{"formula": "Sn_Ga with an additional F near the a-SiO2/a-InGaZnO4 interface, model 2", "case": "2.5 Å into the amorphous InGaZnO4 from interface 1", "xc": "TASK", "remark": "one site in one model; one charge is only metastable; includes a wider rearrangement of the stack; the same calculation in HSE06 missed its lab check", "+1/0 trap level above the valence band edge of amorphous InGaZnO4 [eV]": -3.43}
{"formula": "N replacing O, plus added F, near the interface of an amorphous Al2O3 layer on amorphous InGaZnO4", "case": "2.5 Å into the amorphous InGaZnO4 from interface 1", "xc": "r2SCAN", "remark": "one site in one model; a metastable level in HSE06; the glass itself may hold the carrier; includes a wider rearrangement of the stack; an unsure charge correction; the same calculation in HSE06 missed its lab check", "0/-1 trap level above the valence band edge of amorphous InGaZnO4 [eV]": 0.72, "-1/-2 trap level above the valence band edge of amorphous InGaZnO4 [eV]": 0.74}